Simulation summary

Crystal & System & Functional & Remark & Result \\
\hline
reaction Ir(EtCp)(CO)2* + O* → Ir(cyclo[C(CHCH3)CHCHCHCH])(CO)2* + OH* on Ir(111) precovered with 7.4 O per nm² & 1.61 nm² cell & r²SCAN+rVV10//rev-vdW-DF2 & the same calculation in rev-vdW-DF2 missed its lab check on clean surfaces' barriers & ΔE‡ from the separately adsorbed reactants 1.15 eV \\
elementary step MoBr$_4$* + Al* ⟶ MoBr$_3$* + AlBr* on Al-precovered Mo(110) at 14.3 Al per nm² & 1.12 nm² cell & rev-vdW-DF2 & this method missed its lab check on clean surfaces' barriers; it may split as it lands & ΔE‡ from the separately adsorbed reactants 0.41 eV \\
reaction ZrHCpCl2* + H* → ZrCpCl2* + H2* on Al-terminated D023-ZrAl3(110) & - & r²SCAN+rVV10//rev-vdW-DF2 & the same calculation in rev-vdW-DF2 missed its lab check; a lower minimum lies just before the saddle & ΔE‡ from the separately adsorbed reactants 1.53 eV \\
reaction Cu(P(CH3)3)(acac)* + H* → Cu(P(CH3)3)* + Hacac* on Al-terminated θ-CuAl2(001) precovered with 16.4 H per nm² & 1.83 nm² cell, Hacac: acetylacetone (enol), acac: acetylacetonate & rev-vdW-DF2 & this method missed its lab check on clean surfaces' barriers; the surface itself rearranges; a bond is so stretched that an adsorbate may be little more than its pieces; the layer rearranges into a higher form than its reference, and a lower one may exist; an adsorbed state may be short-lived; it may split as it lands; the barrier may be far too high, as the path may not begin at the reactant's lowest pose; may include a further rebuilding of the surface; only an estimate, as no saddle converged & ΔE‡ from the separately adsorbed reactants 2.00 eV \\
Ru(acac)2* + O* → Ru(acac)* + CH$_3$C(O)$_2$CHC(CH$_3$)O* on Ru(10$\bar{1}$1) & acac: acetylacetonate & optB88-vdW//rev-vdW-DF2 & the same calculation in rev-vdW-DF2 missed its lab check; the path may rise further; a much lower path may exist; only an estimate, as no saddle converged & ΔE‡ from the separately adsorbed reactants 2.19 eV \\
reaction H2* + Cl* → HCl* + H* on Si-terminated C54-TiSi2(111) precovered with 10.3 Cl per nm² & 1.36 nm² cell & RPBE//rev-vdW-DF2 & the surface itself rearranges; the layer rearranges into a lower form than its reference; an adsorbed state may be short-lived; the layer has a lower arrangement that the search missed; the barrier may be far too high, as the path may not begin at the reactant's lowest pose; may include a further rebuilding of the surface; a lower path, on which other bonds change too, may exist & ΔE‡ from the separately adsorbed reactants 1.82 eV; reverse reaction barrier with respect to separately adsorbed products 1.95 eV \\
Co(acac)3(ad) + O(ad) → Co(CH$_3$C(O)CHC(CH$_2$)O)(acac)2(ad) + OH(ad) at the cobalt (0001) surface & acac: acetylacetonate & r²SCAN+rVV10//rev-vdW-DF2 & the same calculation in rev-vdW-DF2 missed its lab check; its magnetic state may differ from rev-vdW-DF2's; the barrier may be far too high, as the path may not begin at the reactant's lowest pose; only an estimate, as no saddle converged & ΔE‡ from the separately adsorbed reactants 0.87 eV \\
surface reaction WF$_6$(ads) + H(ads) → WF$_5$(ads) + HF(ads) on W(110) & - & RPBE//rev-vdW-DF2 & an adsorbed state has a lower form, perhaps behind a barrier; only an estimate, as no saddle converged; further bonds break past the saddle & ΔE‡ from the separately adsorbed reactants 0.65 eV \\
elementary step H$_2$O* + F* ⟶ HF* + OH* on F-precovered Rh(111) at 11.9 F per nm² & 1.01 nm² cell & RPBE//rev-vdW-DF2 & the barrier may be too low, as DFT didn't follow the whole path & ΔE‡ from the separately adsorbed reactants 0.74 eV \\
surface reaction of adsorbed MoCl$_4$ with adsorbed Si, giving adsorbed MoCl$_3$ and SiCl, on the mixed Mo/Si-terminated (110) face of tetragonal MoSi$_2$ & - & optB88-vdW//rev-vdW-DF2 & the same calculation in rev-vdW-DF2 missed its lab check & ΔE‡ from the separately adsorbed reactants 1.15 eV \\
the reaction H2* + Cl* → HCl* + H* on Al/Sc-terminated Al3Sc(111) precovered with 8.6 Cl per nm² & 1.16 nm² cell & rev-vdW-DF2 & this method missed its lab check on clean surfaces' barriers & ΔE‡ from the separately adsorbed reactants 1.35 eV; reverse reaction barrier with respect to separately adsorbed products 0.49 eV \\
the reaction CH2C(O)CHC(O)O* + O* → CHC(O)CHC(O)O* + OH* on Pt(111) & - & rev-vdW-DF2 & this method missed its lab check & ΔE‡ from the separately adsorbed reactants 1.57 eV \\
the reaction Al(CH3)2* + CuCl* → Al(CH3)2Cl* + Cu* on Al/Cu-terminated η2-CuAl(001) (axes b < c < a) & - & optB88-vdW//rev-vdW-DF2 & the same calculation in rev-vdW-DF2 missed its lab check & ΔE‡ from the separately adsorbed reactants 0.32 eV \\
the reaction SiH4* + F* → SiH3* + HF* on Si-terminated IrSi(011) (axes b < a < c) precovered with 5.1 F per nm² & 1.57 nm² cell & r²SCAN+rVV10//rev-vdW-DF2 & the same calculation in rev-vdW-DF2 missed its lab check on clean surfaces' barriers; an adsorbed state may be short-lived; it may split as it lands; the surface itself rearranges; the layer rearranges into a higher form than its reference, and a lower one may exist; the barrier may be too high, as the path starts above the reactants' lowest state; DFT didn't follow the whole path & ΔE‡ from the separately adsorbed reactants 0.77 eV \\
reaction of adsorbed MoO$_2$Br$_2$ with adsorbed H to form adsorbed MoO$_2$Br and adsorbed HBr on the Si-terminated (110) facet of Mo$_5$Si$_3$ & - & rev-vdW-DF2 & this method missed its lab check; a much lower path may exist & ΔE‡ from the separately adsorbed reactants 2.12 eV \\
the reaction AlH(CH3)2* + NiCl2* → AlH(CH3)2Cl* + NiCl* on Al-terminated NiAl(100) & - & r²SCAN+rVV10//rev-vdW-DF2 & the same calculation in rev-vdW-DF2 missed its lab check & ΔE‡ from the separately adsorbed reactants 0.38 eV \\
surface step Al(C₂H₅)₃* + RuF₅* → Al(C₂H₅)₃F* + RuF₄* on the Al/Ru-terminated (110) face of RuAl & - & rev-vdW-DF2 & this method missed its lab check; further bonds break past the saddle & ΔE‡ from the separately adsorbed reactants 0.44 eV \\